{"compound": "Al2O3", "space_group": "R-3c", "system": "corundum-type structure, in uniaxial strain normal to (11-20), lateral lattice held", "method": "r²SCAN", "remark": "past the first instability in r2SCAN", "distance between the Al-O neighbours that the load stretches most (at 15% tensile strain) [Å]": 2.161, "distance between the Al-O neighbours that the load stretches most (at 16.5% tensile strain) [Å]": 2.196, "distance between the Al-O neighbours that the load stretches most (at 18% tensile strain) [Å]": 2.372}
{"compound": "polar orthorhombic (Pca21) HfO2 with Mg on 3.12% of the cation sites and compensating vacancies on 1.56% of the O sites", "system": "biaxially strained (-3%) (001) film, one Hf31MgO63 special quasi-random supercell, monodomain state, direction 1 the long axis and direction 3 the polar axis, with P measured from fluorite", "method": "r²SCAN", "remark": "not checked against measurements", "elastic constant C11 [GPa]": 476, "elastic constant C22 [GPa]": 414, "elastic constant C33 [GPa]": 449, "elastic constant C23 [GPa]": 166, "elastic constant C13 [GPa]": 148, "elastic constant C12 [GPa]": 217}
{"compound": "Si-doped t-Hf0.5Zr0.5O2 (P42/nmc) with 6.25% cation substitution and 1.56% of O sites vacant, the vacancies left uncompensated", "system": "stress-free, Hf15Zr15Si2O63 SQS supercell, one configuration", "method": "LDA", "remark": "the same calculation in r2SCAN+rVV10 missed its lab check; the tetragonal cell is distorted, and is tetragonal only on average; the cell is held, and may deform if free", "mean static permittivity (at fixed strain)": 48.6, "lowest principal static permittivity (at fixed strain)": 20.5, "middle principal static permittivity (at fixed strain)": 40.2, "highest principal static permittivity (at fixed strain)": 85.0}
{"compound": "the gas-phase dissociative ionization e⁻ + HOCO → C(OH) + O⁺ + 2 e⁻", "system": "parent molecule: hydroxyformyl radical", "method": "PBE0-D3(BJ)//ωB97X-D3(BJ)", "remark": "not checked against measurements", "thermochemical threshold energy at 0 K [eV]": 20.50}